Calculated properties

[r2SCAN meta-GGA] AlCuS2 (space group R-3m): hole mass (harmonic mean over directions) = 0.737 m_e; vs measured: AlCuS2 (I-42d): hole mass 1.1 m_e (single crystal, heavy holes, topmost valence band V1, from exciton translation mass 1.0-1.3, exciton reflectivity analysis)
[DFT (PBEsol)] UPdZn4 (space group F-43m): volume = 16.3 Å³ per atom
[OFR2] Cr2Au3Cu (space group P4/mmm) (remark: not the ground state): density of states within about 0.2 eV of the Fermi level = 0.675 states/eV per atom, spin polarisation near the Fermi level = 45.89 %, largest spin moment on one atom = 3.533 μB
[r2SCAN+D3(BJ)-ATM] SnH2Br2 (space group C2/c): electron effective mass = 0.50 electron masses
[r2SCAN meta-GGA] CaMg6La (space group P-6m2): formation energy = -0.06 eV per atom
[HSE06 hybrid DFT] Na2WBr6 (space group Fm-3m) (remark: without LO-TO splitting): highest zone-center phonon = 296 cm⁻¹
[DD-RSH-CAM] C6H8N2O2 (space group P2_1/c), at p = 8 GPa: calculated band gap = 3.97 eV
[optB88-vdW] NaZnP (space group P-6m2): volume = 20.8 Å³ per atom